## Cu1 Ga2 O10 Se3 (space group Pmna, #53)
r2SCAN shifted to the HSE06 gap results
direct absorption edge (α = 10 μm⁻¹): 4.74 eV

## Cs3Pu2Cl8 (space group P-1)
r2SCAN+rVV10 shifted to the HSE06 gap results
direct absorption edge (α = 10 μm⁻¹): 0.66 eV
photovoltaic efficiency limit of a 0.5 μm film from direct optical transitions: 8.5 %